First-principles data

DFT (r2SCAN) gives BaSrRh₂O₆ (space group P3m1) (biaxially strained by +3.6% in the (0001) plane, cell otherwise fixed) a mean distance to the nearest neighbour of 2.133 Å, a shortest distance from Rh to its first shell of neighbours of 2.002 Å and a longest distance from Rh to its first shell of neighbours of 2.029 Å. DFT (r2SCAN) predicts that In₃Bi₃Se₇S (space group R3m) (biaxially strained by +2.25% in the (11-20) plane, cell otherwise fixed) has a mean distance to the nearest neighbour of 2.777 Å, a shortest distance from Se to its first shell of neighbours of 2.721 Å and a longest distance from Se to its first shell of neighbours of 3.054 Å.